Computed values

At the r2SCAN level, the (010) surface of Bi3SbSe6 [P21/m] (6.1 Å film) (remark: doubtful: the cells may differ in a second way, such as a distortion that only some of them made, so their differences needn't come from the stated change) shows an ionization potential of 5.31 eV.

According to HSE06, a (11-20)-oriented surface of Hf3NbAl2C2 [P3m1, no. 156] (6.4 Å thick film) has a calculated energy band gap of 0.00 eV.

According to mBEEF, a (010)-oriented surface of In5PAs4 [Imm2, no. 44] (10.7 Å thick film) has a calculated energy band gap of 1.06 eV.

At the PBEsol level, TaAl2 [Pnma] shows an average DOS within approximately ±0.4 eV of the Fermi level of 0.404 states/eV per atom.

At the PBEsol level, BaSr4Zn [P4/mmm, no. 123] shows a volume per atom of 44.3 Å^3/atom.

At the BEEF-vdW level, a (110)-oriented surface of TiW [Cmme, no. 67] (3.9 Å thick film) shows a work function φ of 4.11 eV.

At the PBEsol level, a slab cut parallel to the (10-10) plane of SmCd2 (~9 Å thick, outermost Cd replaced by In) shows a total magnetic moment per atom of 2.02 μ_B/atom.

According to PBEsol+D3(BJ), a (100) film of AuIn8Bi2 (about 8 Å thick (on the ordered crystal's own axes)) (remark: doubtful) has an average DOS within approximately ±0.2 eV of the Fermi level of 0.612 states/eV per atom.

According to r2SCAN, HoNi2B2C (holmium nickel borocarbide) [I4/mmm, no. 139] has a volume per atom of 10.7 Å^3/atom.

At the r2SCAN+SOC level, a (110)-oriented surface of Pd3CuGa2 [P4/mmm, no. 123] (6.6 Å thick film) shows a calculated energy band gap of 0.00 eV.

According to HSE06, Ga2Al3Sb4P [Cm, no. 8] has a volume per atom of 27.2 Å^3/atom.

At the HSE06 level, Cd3ZnSn2O8 [Imm2, no. 44] shows a calculated widest DOS gap near the Fermi level EF of 2.042 eV and a calculated energy of the lowest unoccupied state relative to the highest occupied state of 2.042 eV.

At the rev-vdW-DF2 level, the (11-20) surface of Hf2CSb [R-3m] (5.1 Å film) shows an average DOS within approximately ±0.2 eV of the Fermi level of 0.732 states/eV per atom.

At the HSE06 level, a (110)-oriented surface of HfRhNiSn [F-43m, no. 216] (6.7 Å thick film) shows a calculated energy band gap of 0.00 eV.

According to r2SCAN, the V_Rb^0 defect (12-fold site) in Rb3Mn2Br7 [I4/mmm, no. 139] (relative to the pure elements, supercell of 24 atoms) (remark: not the ground state) has a formation energy of 4.32 eV.

At the GAM level, Ca6SnGeO2 [Pmma, no. 51] shows a calculated energy band gap of 0.00 eV.

At the HSE03 level, a (10-11)-oriented surface of YTi6Sn4 [R-3m, no. 166] (14.5 Å thick film) shows an average DOS within approximately ±0.2 eV of the Fermi level of 0.829 states/eV per atom.

At the r2SCAN level, the Hf_Zr defect (site 2 of 3) in Zr5N2 [P-1, no. 2] (1/20 substitution) shows an average DOS within approximately ±0.4 eV of the Fermi level of 0.626 states/eV per atom.

At the HSE06 level, Zn substituting for Al in La2FeAlO6 [C2/m] (1 in 4) (remark: not the ground state) shows a calculated widest DOS gap near the Fermi level EF of 1.999 eV, a calculated energy of the lowest unoccupied state relative to the highest occupied state of 0.000 eV, a cell spin magnetic moment of 19 μB and a largest local magnetic moment (spin contribution) of 4.099 μB.

According to r2SCAN, a (10-10)-oriented surface of Sr2Ni3 [P-3m1, no. 164] (3.5 Å thick film) has an average DOS within approximately ±0.2 eV of the Fermi level of 0.790 states/eV per atom, a near-EF spin polarization of -54.17 % and a largest local magnetic moment (spin contribution) of 0.678 μB.

At the r2SCAN0 level, the Sb_Te defect in KTlTe2 [I4/mcm, no. 140] (1/16 substitution) shows a cell spin magnetic moment of 1 μB and a largest local magnetic moment (spin contribution) of 0.483 μB.

At the r2SCAN+rVV10 level, the Ti_Ag defect in tetragonal AIS (1/8 substitution) shows a ΔE_sub of -0.54 eV.

According to SOGGA11, the Mg_Zr defect (site 1 of 4) in Zr5Te6 [P-3m1, no. 164] (1/15 substitution) has an average DOS within approximately ±0.4 eV of the Fermi level of 0.691 states/eV per atom.

According to rMS-RPBEl, an isolated sheet of Ni2Se3S has a calculated energy of the lowest unoccupied state relative to the highest occupied state of 0.158 eV.